Task: estimate the PBEsol on rescaled r²SCAN geometries result for O trapped at a vacancy of Ti in Ti2AlN (P63/mmc) (O next to 3 Al and 1 Ti, including the vacancy's formation, O taken from H2O with release of H2, removed Ti referred to the pure element) (remark: not checked against measurements).
Answer: energy of solution ΔE_sol (ZPE not included) 2.71 eV and zero-point-corrected dissolution energy (zero-point term from r²SCAN) 2.50 eV